Computed values

Within LAK on r²SCAN geometries, an In atom (neighbours O at 2.05, 2.06 and 2.08 Å; nearest metal In at 3.19 Å; 1.56 Å from the defect) with the most spin in its sphere at an O vacancy holding one H (charge 0; as H on metal; the missing O was bonded to 3 In and 1 Ga; nearest metals In at 1.6 Å, Ga at 2.2 Å, In at 2.3 Å, In at 3.3 Å and Ga at 3.6 Å) in amorphous In-Ga-O with In:Ga = 1:1 (remark: not checked against measurements; a learned potential made the glass; the isotropic part lacks core polarization; this form is never the stable one in HSE06) is found to have an isotropic ¹¹⁵In hyperfine coupling of 3383 MHz, a principal ¹¹⁵In hyperfine value (smallest in size) of 3277 MHz, a principal ¹¹⁵In hyperfine value (middle in size) of 3278 MHz and a principal ¹¹⁵In hyperfine value (largest in size) of 3593 MHz.

Within HSE06 on r²SCAN geometries, an In atom (neighbours O at 2.08, 2.12, 2.15 and 2.28 Å; nearest metal Ga at 3.06 Å; 1.82 Å from the defect) with the most spin in its sphere at an O vacancy (charge +1; the missing O was bonded to 3 In; nearest metals In at 1.8 Å, In at 2.1 Å, In at 2.3 Å, In at 3.1 Å and Ga at 3.3 Å) in amorphous phase of In-Ga-Zn-O with 2:1:1 cation stoichiometry (remark: not checked against measurements; a learned potential made the glass; it may ionize in a larger cell; this method's Ga and In couplings were 30 to 70% too small in two measured radicals; the isotropic part lacks core polarization; this form is never the stable one in HSE06) is found to have an isotropic ¹¹⁵In hyperfine coupling of 3475 MHz, a principal ¹¹⁵In hyperfine value (smallest in size) of 3405 MHz, a principal ¹¹⁵In hyperfine value (middle in size) of 3406 MHz and a principal ¹¹⁵In hyperfine value (largest in size) of 3614 MHz.

An In atom (neighbours O at 2.05, 2.12, 2.19, 2.22, 2.26 and 2.35 Å; nearest metal Zn at 3.02 Å; 4.73 Å from the defect) at an O vacancy (charge +1; the missing O was bonded to 2 In and 2 Zn; nearest metals Zn at 1.9 Å, In at 2.0 Å, In at 2.5 Å, Zn at 3.0 Å and Ga at 3.4 Å) in amorphous phase of In-Ga-Zn-O with 1:1:2 cation stoichiometry was studied in LAK on r²SCAN geometries (remark: not checked against measurements; a learned potential made the glass; the isotropic part lacks core polarization; this form is never the stable one in HSE06), where its isotropic ¹¹⁵In hyperfine coupling equals 78.7 MHz, its principal ¹¹⁵In hyperfine value (smallest in size) equals 76.0 MHz, its principal ¹¹⁵In hyperfine value (middle in size) equals 76.6 MHz and its principal ¹¹⁵In hyperfine value (largest in size) equals 83.4 MHz.

An In atom (neighbours O at 2.06, 2.09, 2.14, 2.19, 2.34 and 2.45 Å; nearest metal Ga at 3.17 Å; 5.13 Å from the defect) at an O vacancy (charge +1; the missing O was bonded to 3 Ga; nearest metals Ga at 1.7 Å, Ga at 1.9 Å, Ga at 2.2 Å, Ga at 3.4 Å and Ga at 3.5 Å) in amorphous In-Ga-O with In:Ga = 1:5 was studied in HSE06 on r²SCAN geometries (remark: not checked against measurements; a learned potential made the glass; this method's Ga and In couplings were 30 to 70% too small in two measured radicals; the isotropic part lacks core polarization; this form is never the stable one in HSE06), where its isotropic ¹¹⁵In hyperfine coupling equals 69.9 MHz, its principal ¹¹⁵In hyperfine value (smallest in size) equals 68.4 MHz, its principal ¹¹⁵In hyperfine value (middle in size) equals 68.5 MHz and its principal ¹¹⁵In hyperfine value (largest in size) equals 72.9 MHz.